First-principles data

| formula | space group | case | method | result |
|---|---|---|---|---|
| Pd₃NiSn₆ | P2₁/c | neutral Sn self-interstitial, pure-element reservoirs, 40-atom supercell | SevenNet-l3i5 (machine-learned potential) | energy of formation 0.54 eV |
| Mg₂TiSiN₄ | Pmn2₁ | - | DFT-HSE06 | calculated VBM–CBM gap 4.07 eV |